DFT (LDA) gives Pb₂TiMnLa in I-4m2, #119 (remark: not the ground state; doubtful) a net magnetic moment μ of 0.39 μ_B/atom.